Calculated properties

With GGA-PBEsol, we obtain for Sr2Sn2Se3S (Cm) an E_f of -1.28 eV atom⁻¹.
Calculations on the RbGeO6I(11-20) surface (P312) (d_slab = 5.1 Å) with MGGAC yield an ionization potential (IP) of 6.32 eV.
Calculations on the (100) surface of Y5SnSe4 (I4/m) (9.2 Å film) with HISS (remark: doubtful: it includes the strain energy of another functional's geometry) yield a surface energy of 0.78 J m⁻².
Calculations on the neutral V_Zn defect in ZrZnGa2 (P4/mmm) (32-atom supercell, referenced to the pure elements) with GGA-PBEsol (remark: doubtful) yield a formation energy of 0.87 eV.